DFT results

interstitial H near the interface of amorphous ZrO2 on amorphous Al2O3, 2.8 Å into the amorphous ZrO2 from interface 1, bonded to 1 O at charge +1, bonded to 2 Zr at charge -1
functional: HISS
remark: one site in one model; shallow levels aren't counted; its depth differs with its charge
q(E_F = E_VBM), a-ZrO2: 1 e
stable charge state at the CBM of amorphous ZrO2: -1 e